DFT results

Crystal & Case & Method & Remark & Result \\
\hline
bare Ru(0001) & reaction [C4H10O3P]H* + MoCl5 → [C4H10O3P]MoCl4* + HCl at a full inhibitor layer of butylphosphonic acid (bound by BuPO3H2 → PC4H10O3* + ½ H2; 5.7 per nm²), 1.57 nm² cell & rev-vdW-DF2//r²SCAN+rVV10 & not checked against measurements; from a constrained structure, not a true saddle; the adsorbed precursor is ionized, so this holds only at about one per cell; the reference layer relaxed to a lower form & reaction barrier from the adsorbed state 4.30 eV \\
β-ZrF4 (-111) surface & ligand transfer F* + BCl3 → Cl* + BFCl2, which hands Cl to a top Zr atom (originally bonded to 6 F), 1.80 nm² cell & ωB97M-V//r²SCAN+rVV10 & r2SCAN+rVV10 missed its lab check on barriers & energy barrier from the adsorbed state 0.46 eV; ETS relative to the separated reactants -0.08 eV; transition-state energy relative to the adsorbed products 0.68 eV; Ea,overall (largest rise from any state to a later one, incl. desorption) 0.46 eV \\
OH-terminated α-cristobalite SiO2(101), 4.9 single SiOH/nm² & reaction O-WF5* + SiH4 → O-WHF4* + SiH3F (ligand swap with a co-reactant; following O-H* + WF6 → O-WF5* + HF; the grafted W is bonded to one O of the surface), 1.63 nm² cell & HSE06-D3(BJ)//r²SCAN+rVV10 & not checked against measurements & energy barrier measured from the adsorbed state 1.10 eV; TS energy vs. separated reactants 0.78 eV; energy barrier of the reverse surface reaction, from adsorbed products 0.65 eV; Ea,overall incl. desorption (largest energy increase from any state to a later one) 1.10 eV \\
mono-Cl-terminated Si(100)-(2×1) (one Cl bonded to each dimer atom) & etch step (*Ge)(*Si)(*SiCl)SiCl + HCl(g) → (*Ge)(*Si)SiCl2 + *SiHCl (HCl breaking the Si-Si dimer bond; Ge in place of one of the site's Si neighbours), 1.18 nm² cell & RPBE//r²SCAN+rVV10 & r2SCAN+rVV10 missed its lab check on barriers; a lower path may exist & energy barrier from the adsorbed state 2.28 eV; ETS relative to the separated reactants 2.33 eV; reverse barrier 1.51 eV; overall activation barrier (maximum energy increase from any state to a subsequent one) 2.33 eV \\